Calculated properties

MgNi3B2 (P6422), Ni 2p core level, reference: NiAl, in space group 221 by r²SCAN => binding energy with respect to EF 853.15 eV, shift in binding energy 0.35 eV, initial-state contribution to the binding energy shift 0.41 eV, screening correction to the initial-state core-level shift -0.06 eV
Bi2BrO4Tb (P4/mmm) by r²SCAN => low-frequency dielectric constant 24.3